| crystal | symmetry | case | method | remark | result |
|---|---|---|---|---|---|
| (100)-oriented Ca$_{3}$Ir$_{4}$Sn$_{4}$ surface | I-43m | slab thickness = 8.0 Å | LDA (VWN) | - | density of states within about 0.2 eV of the Fermi level 0.712 states/eV per atom |
| CsLaIn2Br6 | R3 | neutral La-on-In antisite (site 1 of 2), 40-atom cell | rVV10 | - | theoretical widest gap near the Fermi level 2.428 eV; theoretical gap between filled and empty levels 0.161 eV |
| HfZrN$_{2}$ | Pmmn | V$_\text{Zr}^{0}$ defect, 32-atom cell, chemical potentials of the pure elements | HSE06 | doubtful: it includes the strain energy of another functional's geometry | formation energy 4.16 eV |
| Cd$_{3}$SnPb$_{2}$As$_{3}$Sb$_{3}$ | Cm | - | HSE06 | - | density of states within about 0.4 eV of the Fermi level 0.076 states/eV per atom; energy of mixing from CdSnAsSb and CdPbAsSb in the R3m structure -0.678 meV/atom |